## 4H-silicon carbide, oxygen interstitial defect complexed with a carbon interstitial (Oᵢ–Cᵢ), net spin moment: 0 μB for charge 0, 1 μB for charge -1, metastable defect configuration for charge 0
DD-r²SCAN + one-dimensional multiphonon theory with HSE06 coupling results
remark: other routes probably dominate; such values missed their lab check badly, and real capture can be far faster
direct multiphonon hole capture cross-section at 300 K, charge state -1: 2.3e-20 cm²

## Sc–N bond cleavage in Sc(OH)₂(H₂O)-NHSc(OH)₂(H₂O) (a cluster model of ScN) by HF in aqueous solution, 3 additional explicit water molecules, 1 M etchant, pathway in which the metal first binds the incoming group
PBE0-D3(BJ)/SMD//B3LYP-D4 results
remark: this method missed its lab check; the metal has fewer neighbors than in many solids, so may react far more easily than its film; the metal may hold too few waters; ωB97M-V's barriers on metals are below measured ones; forms with a further bridge, which can be much lower, were left out
ΔG‡(25 °C, largest rise from reactants or any earlier minimum): 45.1 kJ/mol
base-10 logarithm of the per-bond Eyring rate in s⁻¹ at 25 °C and an etchant concentration of 1 mol L⁻¹: 4.9

## amorphous Ga-Zn-O with Ga:Zn = 2:1, Ga atom (bonded to 4 O; 3.23 Å from the defect) at an O vacancy (charge +2; the missing O was bonded to 2 Ga and 2 Zn; nearest metals Ga at 2.2 Å, Zn at 2.4 Å, Ga at 2.4 Å, Zn at 2.7 Å and Zn at 2.8 Å)
r2SCAN meta-GGA results
remark: not checked against measurements; a learned potential made the glass; without the cell's charged background, about 0.2 eV higher per unit of positive charge; with the core hole its sign may differ
initial-state chemical shift of the Ga 1s binding energy from its mean in the defect-free film: 0.03 eV
defect-induced initial-state shift in the Ga 1s binding energy of the same atom: 0.35 eV

## corundum (aluminium oxide), substitutional silicon on the aluminum site complexed with substitutional lanthanum on the aluminum site (Si_Al–La_Al), charge -1, atom: Al with 6 O at 2.00 to 2.04 Å and 1 Si at 2.30 Å, 2.3 Å from the defect
r²SCAN ΔSCF results
remark: such values missed their lab check, which had only other elements
ΔBE(Al 2p) vs. defect-free bulk: -0.94 eV
initial-state term of ΔEB(Al 2p) (defective minus perfect crystal): -0.54 eV
core-hole screening component of the aluminum 2p XPS chemical shift vs. the defect-free crystal: -0.40 eV

## amorphous Ga-Zn oxide (Ga:Zn = 5:1), O atom (bonded to 3 Ga; to 2 Ga and 1 Zn without the defect; 2.64 Å from the defect) at an O vacancy holding one H (charge -1; as H on metal; the missing O was bonded to 3 Ga and 1 Zn; nearest metals Ga at 1.6 Å, Ga at 1.7 Å, Ga at 2.3 Å, Zn at 2.6 Å and Ga at 3.4 Å)
r2SCAN meta-GGA results
remark: such values missed their lab check; a learned potential made the glass; metals trap two of the electrons
electric quadrupole coupling constant C_Q of the O-17 nucleus: 5.49 MHz
electric field gradient asymmetry parameter: 0.33

## 2H-MoS2 (P63/mmc) with C on 2.08% of the S sites (7.7×10²⁰ cm⁻³), bulk layered crystal, periodic array of neutral dopants, at the undoped r2SCAN+rVV10 lattice, site symmetry 3m
r²SCAN+rVV10 results
remark: not checked against measurements
mean radius R1 of the first coordination shell of C: 2.018 angstrom
off-centre displacement of carbon: 0.69 angstrom
mean nearest-neighbour distance at the substitution site in the pristine host: 2.405 angstrom

## the reaction cyclo[CH(SiI3)CHCHCHCH]* → cyclo[CH(SiI2)CHCHCHCH]* + I* on Co/Si-terminated CoSi2(110)
harmonic transition-state theory on rev-vdW-DF2 results
remark: this method missed its lab check on barriers; DFT didn't follow the whole path
base-10 logarithm of the forward reaction rate constant in s⁻¹ at 200 °C: 8.1
base-10 logarithm of the forward reaction rate constant in s⁻¹ at 300 °C: 9.0
base-10 logarithm of the forward reaction rate constant in s⁻¹ at 400 °C: 9.6
log10 of the reverse rate constant in s⁻¹ at 300 °C, per site at unit coverages: -3.8
common logarithm of the reaction probability per molecule striking the surface from the gas at 300 °C: 0.0

## HfF4(-111), reaction Hf* + 4 F* + 3 Ga(NMe2)3(g) → Hf vacancy + HfF(NMe2)3(g) + 3 GaF(NMe2)2(g) at a top Hf atom (originally bonded to 6 F), 1.78 nm² cell
HSE06-D3(BJ)//r²SCAN+rVV10 results
remark: r2SCAN+rVV10 missed its lab check on which materials etch
overall reaction energy per removed atom: 4.02 eV

## elementary step *H₂O₂ → 2 *OH on Ir(111) in the presence of 2.9 preadsorbed CH₂CHCH₂ species per nm², 1.03 nm² surface supercell
r²SCAN+rVV10//rev-vdW-DF2 results
remark: the same calculation in rev-vdW-DF2 missed its lab check on clean surfaces' barriers
Ea from the adsorbed reactant: 0.06 eV
reverse barrier height, Eb,rev, from products at infinite separation on the surface: 3.03 eV

## α-quartz SiO2(10-10) with 7.6 vicinal silanols per nm², after replacing 2.3 OH per nm² by F, reaction OH(surface) + HF(g) → F(surface) + H2O(g), surface unit cell of 1.31 nm²
r²SCAN+rVV10 results
remark: not checked against measurements
ΔEr averaged over coverage from 0 to this value: -0.21 eV
interval-averaged reaction energy (coverage from 0.8/nm² to the current coverage): -0.23 eV

## Si on C's site near the interface of Al2O3 on 4H-SiC(0001), 5.8 Å into the 4H-SiC from interface 2, the C face, (000-1), of 4H-SiC against Al2O3, at a site bonded to 4 Si, Fermi level at the VBM of 4H-SiC, against Si and graphite
HSE06 hybrid DFT results
remark: one site in one model; not checked against measurements
ΔEf, charge state +2: 3.82 eV
ΔEf, charge state +1: 3.59 eV
ΔEf, charge state 0: 3.91 eV

## t-phase HfO₂ (space group P42/nmc) with 6.25 cation% Mg and 6.25 cation% W, stress-free, Hf₂₈Mg₂W₂O₆₄ SQS supercell, one configuration
r²SCAN+rVV10 results
remark: this method missed its lab check; the tetragonal cell is distorted, and is tetragonal only on average; linear only in small fields
orientationally averaged static dielectric constant, clamped cell: 41.8
lowest principal clamped static permittivity ε^S: 18.6
middle eigenvalue of the static dielectric tensor at fixed strain: 46.9
largest principal low-frequency dielectric constant, clamped (fixed strain): 59.9

## wurtzite aluminum nitride, substitutional sulfur on the nitrogen site complexed with substitutional sulfur on the nitrogen site (S_N–S_N), charge -1, spin 1/2, about Cs symmetry, nucleus: Al with 4 N at 1.86 to 1.89 Å, 4.96 Å from the atom with the most spin, mean of 2 alike
DD-PBE0 on HSE06 geometries results
remark: the isotropic part lacks core polarization
a_iso(²⁷Al): 33.1 MHz
axial part b of the aluminum-27 hyperfine interaction (A∥ = A_iso + 2b): 1.50 MHz

## GeSe₂ in non-crystalline form, reaction Se-Se + CH3OH → Se-OCH3 + H-Se of one molecule with one Se-Se bond, at one 2.34 Å bond picked as typical, with the attacked Se bonded to 1 Se and 1 Ge, and the leaving Se to 1 Se and 1 Ge at an angle of 98° to the bond, at the transition state
r²SCAN+rVV10 results
remark: a learned potential made the glass; other bonds change too
Bader charge on the attacked Se atom: 0.15 e
Bader effective charge of the departing Se atom: -0.50 e
Bader charge of the molecule-derived O: -1.04 e
Bader effective charge of the H atom that undergoes transfer: 0.36 e

## CuAu-type In₀.₅Ga₀.₅As, hydrogen interstitial defect complexed with a vacancy on the arsenic sublattice (Hᵢ–V_As), In and Ga in alternate (001) planes (the real alloy is mostly random), charge +2, C2v symmetry, local vibrational mode: the 3rd highest of 3, a bend or wag of H across its bonds to In and In
HSE06 at r²SCAN's lattice results
remark: the structure may be metastable in r2SCAN
vibrational wavenumber in the harmonic approximation using a cell with 64 sites and a single k point: 564 cm⁻¹

## the reaction SiH3Cl* → SiH2Cl* + H* on Si-terminated NiSi2(111) precovered with 1.7 PF3 per nm², 1.15 nm² cell
harmonic transition-state theory on rev-vdW-DF2 results
remark: this method missed its lab check on clean surfaces' barriers
base-10 logarithm of the forward reaction rate constant in s⁻¹ at 200 °C: 5.5
base-10 logarithm of the forward reaction rate constant in s⁻¹ at 300 °C: 6.6
base-10 logarithm of the forward reaction rate constant in s⁻¹ at 400 °C: 7.4
log10(reaction probability per collision from the gas) at 300 °C, site blocking by the layer ignored: -5.8

## vacancy-compensated Mg-doped Pca2₁ Hf₀.₇₅Zr₀.₂₅O₂, Mg on 3.12% of cation sites and vacancies on 1.56% of O sites, stress-free, Hf₂₃Zr₈MgO₆₃ SQS supercell, one configuration
r²SCAN+rVV10 results
average Born effective charge of Mg: 2.26 e
average Born effective charge of Hf: 5.19 e
average Born effective charge of Zr: 5.26 e
average Born effective charge of O: -2.60 e

## reaction W(C6H6)2(g) + 12 O3(g) → W(s) + C6H6(g) + 6 CO2(g) + 3 H2(g) + 12 O2(g)
r²SCAN+rVV10//rev-vdW-DF2 results
remark: this method missed its lab check, putting depositions too far uphill
ZPE-uncorrected reaction energy (electronic energies only): -47.37 eV
Gibbs reaction energy at 200 °C, all gases at 1 bar each: -53.62 eV
Gibbs reaction energy at 300 °C, all gases at 1 bar each: -54.87 eV
Gibbs reaction energy at 400 °C, all gases at 1 bar each: -56.11 eV

## bare Ru(0001), ordered monolayer of the thiol C6HF5S (R-SH → RS* + ½ H2, R = pentafluorophenyl)
BEEF-vdW on rev-vdW-DF2 geometries results
remark: this kind of calculation missed its lab check; at one density or more, a ring has leant over, and binds through its carbons
surface coverage that minimizes the energy per molecule (out of 2.65, 3.17 and 3.97): 3.97 molecules/nm²

## amorphous oxide with a metal composition of In:Ga:Zn = 1:4:1, O atom (bonded to 3 Ga and 1 Zn; 2.89 Å from the defect) at an O vacancy (charge +2; the missing O was bonded to 1 In, 2 Ga and 1 Zn; nearest metals In at 2.4 Å, Ga at 2.5 Å, Zn at 2.7 Å, Ga at 2.8 Å and Zn at 3.2 Å)
LAK on r²SCAN geometries results
remark: such values missed their lab check; a learned potential made the glass; includes a lasting rearrangement of the glass
electric quadrupole coupling constant C_Q of the O-17 nucleus: -3.04 MHz

## reaction Al(C2H5)3* → Al(C2H5)2* + C2H5* on Al/Ni-terminated NiAl(110) precovered with 3.0 Me-amd per nm², 1.64 nm² cell, Me-amd: N,N'-dimethylacetamidinate
harmonic transition-state theory on r²SCAN+rVV10//rev-vdW-DF2 results
remark: the same calculation in rev-vdW-DF2 missed its lab check on clean surfaces' barriers; the barrier may be too high, as the path starts above the reactants' lowest state; may be too fast, as any rise to the separated fragments isn't counted
base-10 logarithm of the forward reaction rate constant in s⁻¹ at 200 °C: -5.5
base-10 logarithm of the forward reaction rate constant in s⁻¹ at 300 °C: -3.0
base-10 logarithm of the forward reaction rate constant in s⁻¹ at 400 °C: -1.3
log10(reaction probability per collision from the gas) at 300 °C, site blocking by the layer ignored: -15.6

## formation of OsO₃(OH)Br from OsO₄ and HBr via gas-phase addition
CCSD(T)//ωB97X-D3(BJ) results
remark: not checked against measurements
molar reaction enthalpy ΔrH at T = 298 K: 41.4 kJ/mol

## Mo((CH₃)₃CN)2(N(CH₃)₂)2* dissociating to Mo((CH₃)₃CN)2(N(CH₃)₂)* + N(CH₃)₂* on Mo(321) with θ(O) = 7.8 nm⁻², 1.67 nm² surface supercell
optB88-vdW//rev-vdW-DF2 results
remark: the same calculation in rev-vdW-DF2 missed its lab check on clean surfaces' barriers; the layer rearranges into a higher form than its reference, and a lower one may exist; it may split as it lands
Ea from the adsorbed reactant: 0.58 eV

## gaseous Ni(OH)(hfac), name: (hexafluoroacetylacetonato)(hydroxo)nickel
G0W0@ωB97X-D3(BJ)//ωB97X-D3(BJ) results
remark: not checked against measurements
negative of the energy of occupied level 43 relative to vacuum, counted from the highest, degenerate levels grouped: 26.1 eV
negative of the energy of occupied level 44 relative to vacuum, counted from the highest, degenerate levels grouped: 30.1 eV
negative of the energy of occupied level 45 relative to vacuum, counted from the highest, degenerate levels grouped: 33.3 eV
negative of the energy of occupied level 46 relative to vacuum, counted from the highest, degenerate levels grouped: 38.6 eV